crystal, space group, case, functional, remark, substitution energy [eV]
Pd3NiGe4, Pm, "As substituting for Ge (next to 2 Ge, 2 Ni and 4 Pd), 1 in 16", PBEsol, -, 0.34
Ni₇Si, "Fm3̄m, no. 225", "substitutional In on the Si site, 1/4 substitution", rVV10, -, 1.55
LaYRu4, F-43m, "Pt substituting for Ru, 1 in 16", r2SCAN, -, -1.81
LaPdIn4, P21/m, "Ga substituting for In (6-fold site), 1 in 16", MACE-MPA-0 (machine-learned potential), -, 0.13
Ga₃Y, "Pm3̄m, no. 221", "substitutional Ca on the Y site, 1/8 substitution", MACE-MPA-0 (machine-learned potential), -, 0.97
Bi₂Sb₄Te₉, "P3m1, no. 156", "substitutional Pb on the Sb site (site 2 of 4), 1/12 substitution", SevenNet-0+D3(BJ) (machine-learned potential), -, -0.30
Ba3Sn2O7, I4/mmm, "Nb substituting for Sn, 1 in 4", r2SCAN, -, -2.70
Ni₂Pd₂VHf₂As₄, "Pm, no. 6", "substitutional Zn on the Pd site (10-fold site), 1/6 substitution", PBEsol, -, 1.40
Tl₁₃Na₃K₈, "R3̄m, no. 166", "substitutional Cs on the K site (12-fold site), 1/8 substitution", PBEsol, -, 0.15
NiPt₃Zr₂Si₄, "P4̄m2, no. 115", "substitutional Zn on the Ni site, 1/4 substitution", MACE-MPA-0 (machine-learned potential), -, 0.94
TaCrB4, P6/mmm, "Ti substituting for Cr, 1 in 4", PET-OMat-S (machine-learned potential), -, -2.15
AlCoIrTi, "F4̄3m, no. 216", "substitutional Ru on the Ir site, 1/8 substitution", SevenNet-l3i5 (machine-learned potential), -, 0.32
In₅CaO₈, "F4̄3m, no. 216", "substitutional Sn on the In site (4-fold site), 1/20 substitution", optB88-vdW, doubtful: it includes the strain energy of another functional's geometry, 0.11
L12 TiIr3, Pm-3m, "Hf substituting for Ti, 1 in 8", HSE06, -, -0.12
ZnGeO3, Pnma, "Sn substituting for Zn, 1 in 8", MACE-MPA-0 (machine-learned potential), -, 0.85
CsCl-type iron monoaluminide, -, "substitutional Ga on the Fe site, 1/16 substitution", r2SCAN, "doubtful: the cells may be in different spin or electronic states, so their differences needn't come from the stated change", -1.02
In₄Ag₂Sc, "P4/mmm, no. 123", "substitutional Cd on the In site, 1/16 substitution", PBEsol, -, 0.08
SrPt6Ga4, P-6m2, "Pb substituting for Ga (9-fold site), 1 in 12", MS1, doubtful: it includes the strain energy of another functional's geometry, 2.72
CuRh₂Ge, "Fm3̄m, no. 225", "substitutional Ir on the Rh site, 1/16 substitution", r2SCAN, -, 0.60
BiAs₂S₄, "P1, no. 1", "substitutional Ge on the As site (site 4 of 4), 1/8 substitution", HSE06, doubtful: it includes the strain energy of another functional's geometry, 0.69
Tl₂PdF₆, "Fm3̄m, no. 225", "substitutional Ge on the Tl site, 1/8 substitution", r2SCAN, -, 0.64
skutterudite rhodium triphosphide, -, "substitutional Ag on the Rh site, 1/8 substitution", r2SCAN, -, 4.22
NiRh2O4, I41/amd, "N substituting for O, 1 in 16", r2SCAN, doubtful: the cell isn't fully relaxed, 1.47
Sn₃InPt₁₂, "P4/mmm, no. 123", "substitutional Pd on the Pt site (site 1 of 5), 1/24 substitution", PET-OMat-S (machine-learned potential), -, -0.15